First-principles data

A surface Ta atom (bonded to 5 N, and to Cl of the adsorbate; 0.6 Å below the adsorbate-free surface's top heavy atom; one of 3 alike) beside reacted InCl3 (split into Cl2In (on Ta) and Cl (on Ta)) on bare cubic TaN(100), distorted (coverage 0.65 per nm²) was studied in r2SCAN ΔSCF on r2SCAN+rVV10 geometries (remark: its lab check passed, but had no case like this; the thin slab distorts; the surface is metastable, as it has a lower form; the slab is probably too thin, so it may be 0.4 eV off; its calibration, in a metal, may not carry over; other products may be lower), where its core-level Ta 4f7/2 binding energy (from the Fermi level, calibrated to one measured line) equals 24.09 eV.

A surface Ta atom (bonded to 10 Ta, and to C and F of the adsorbate; 0.1 Å above the adsorbate-free surface's top heavy atom; one of 3 alike) beside reacted hexafluorobutadiene (split into 4 × F (on Ta) and C4F2 (on Ta)) on bare Ta(110) (coverage 0.81 per nm²) was studied in r2SCAN ΔSCF on r2SCAN+rVV10 geometries (remark: its lab check passed, but had no case like this; other products may be lower), where its core-level Ta 4f7/2 binding energy (from the Fermi level, calibrated to one measured line) equals 22.30 eV, its core-level Ta 4f7/2 binding-energy shift (relative to the substrate's own line) equals 0.74 eV, its initial-state part of the Ta 4f7/2 shift (relative to the substrate's own line) equals 0.78 eV and its final-state (screening) part of the Ta 4f7/2 shift (relative to the substrate's own line) equals -0.04 eV.